DFT results

- (OH + H)/Si(100)-(2×1) with one pair on every dimer and all pairs oriented alike along the row, band of the bend of SiH bonded to three Si (8 modes per cell), 1.2 nm² cell: GGA-PBEsol (remark: not checked against measurements; rough, from few k-points) infrared intensity per cell, sum of the two in-plane polarizations 2200 km/mol